Computed values

GGA-PBEsol run on layered LiCoO₂ in R3̄m, #166, -1.5% isotropic strain within the (112̄0) plane (remark: doubtful) finished: calculated minimum direct band gap = 1.030 eV
GGA-PBE run on PbSiCSn, sheet finished: D(E) averaged from about 0.2 eV below to about 0.2 eV above EF = 0.251 states/eV per atom